Calculated properties

zinc-blende gallium arsenide [#216], P at the Ga position (PGa), charge +1, spin 1/2, about C3v symmetry, nucleus: As with 4 Ga at 2.45 Å, 7.99 Å from the atom with the most spin, mean of 6 alike / HSE06 (remark: rough, as it's sensitive to the k-mesh; the isotropic part lacks core polarization; in a test radical the isotropic part was over 25% off the all-electron value) / principal HFCC A(⁷⁵As), smallest in magnitude: 18.2 MHz / ⁷⁵As principal hyperfine coupling constant of intermediate magnitude: 18.8 MHz / largest-magnitude principal value of the ⁷⁵As hyperfine tensor: 19.9 MHz